At the rev-vdW-DF2 level, Mo(CH2CHCH2)Cp(CO)2 adsorbed on Mo(110) precovered with 4.6 O per nm² (1.75 nm² cell) (remark: this method missed its lab check on clean surfaces; it may split as it lands) shows a change in adsorption energy from the clean surface (positive if weaker) of 0.53 eV.
According to RPBE//rev-vdW-DF2, Al(CH3)3 on Cp-covered NiAl(110) (mixed Al/Ni termination, initially 3.7 Cp ligands per nm²) (in-plane cell area 1.64 nm²) (remark: the same calculation in rev-vdW-DF2 missed its lab check on clean surfaces; it may split as it lands; the clean surface's cell may differ in width; it binds differently on the clean surface) has a change in adsorption energy from the clean surface (positive if weaker) of 0.08 eV.
According to r2SCAN+rVV10//rev-vdW-DF2, CH3C(O)CHC(CH2)O(ads) on I-precovered Rh(111) with an I areal density of 2.5 × 10^14 cm⁻² (in-plane cell area 1.57 nm²) (remark: the same calculation in rev-vdW-DF2 missed its lab check on clean surfaces; the slab's lower magnetic state isn't used; the clean surface's cell may differ in width) has a change in adsorption energy from the clean surface (positive if weaker) of 0.04 eV.
At the rev-vdW-DF2 level, adsorbed N2H4 on the iridium (111) surface already bearing 1.2 methylcyclopentadienyl groups per square nanometer (in-plane cell area 1.61 nm²) (remark: this method missed its lab check on clean surfaces; the clean surface's cell may differ in width) shows a change in adsorption energy from the clean surface (positive if weaker) of 0.30 eV.